Calculations on TiCoPt₂ (space group No. 123) with r2SCAN yield an E_f of -0.76 eV atom⁻¹.